Task: estimate the DFT (r2SCAN) result for the (010) face of Sr2Ga2O5 (No. 61) (terminated by Sr over a half layer of Sr and O, from the bulk band edges).
Answer: electron affinity χ -0.40 eV